| formula | case | theory | remark | result |
|---|---|---|---|---|
| a shorted capacitor of polar (Pca21) ZrO2 (001) between Ti-ended TiN(111) electrodes | 8 cation planes thick, rock-salt TiN strained to fit the film, abrupt single-domain model, polarization counted from cubic fluorite, with 1 O added for each outermost cation at its top interface, polarized away from the top interface, at the interface that the polarization points toward | r²SCAN+rVV10 | not checked against measurements; the film reconstructed here | O(film)–Ti(electrode) contacts per unit interface area 22.5 per nm²; length of the shortest contact between oxygen in the film and titanium in the electrode 2.06 Å; average O–Ti contact length (O in the film, Ti in the electrode) 2.16 Å; Zr(film)–Ti(electrode) contacts per unit interface area 25.0 per nm²; length of the shortest contact between zirconium in the film and titanium in the electrode 2.88 Å; average Zr–Ti contact length (Zr in the film, Ti in the electrode) 3.32 Å |
| zero-bias junction of FE Hf₀.₅Zr₀.₅O₂(001) (Pca2_1) with N-terminated TiN(111) on both sides | 8 cation planes thick, ordered alloy, rock-salt TiN strained to fit the film, abrupt single-domain model, polarization counted from cubic fluorite, with 1/2 O added and 1/2 H added for each outermost cation at its top interface, polarized away from the top interface, at the interface that the polarization points toward | r²SCAN+rVV10 | not checked against measurements; an electrode reconstructed; the film reconstructed here | O(film)–Ti(electrode) contacts per unit interface area 1.3 per nm²; length of the shortest contact between oxygen in the film and titanium in the electrode 1.97 Å; average O–Ti contact length (O in the film, Ti in the electrode) 1.97 Å; Hf(film)–N(electrode) contacts per unit interface area 5.0 per nm²; length of the shortest contact between hafnium in the film and nitrogen in the electrode 2.29 Å; average Hf–N contact length (Hf in the film, N in the electrode) 2.50 Å |
| slab of hexagonal wurtzite Zn₀.₆₇Mg₀.₃₃O(0001) in contact on both sides with the Ti-terminated surface of short-circuited TiB₂(0001) electrodes | 8 cation planes thick, ordered alloy with zigzag chains of the rarer cation, AlB2-type TiB2 strained to fit the film, single domain, at the interface that the polarization points toward | r²SCAN+rVV10 | not checked against measurements; the electrode is strained by up to 7.3%; an interface reacted; the film reconstructed here | O(film)–Ti(electrode) contacts per unit interface area 33.0 per nm²; length of the shortest contact between oxygen in the film and titanium in the electrode 2.02 Å; average O–Ti contact length (O in the film, Ti in the electrode) 2.05 Å; Mg(film)–Ti(electrode) contacts per unit interface area 11.0 per nm²; length of the shortest contact between magnesium in the film and titanium in the electrode 2.99 Å; average Mg–Ti contact length (Mg in the film, Ti in the electrode) 3.01 Å |